DFT results

* cubic diamond (carbon), B-C pair (B_C–C_i), charge state 0, C1 symmetry, close to Cs: PBEsol at r2SCAN's lattice d_min(C–C) at the defect 1.265 Å, interatomic distance d_B–C from the defect B, averaged over 3 adjacent C atoms 1.557 Å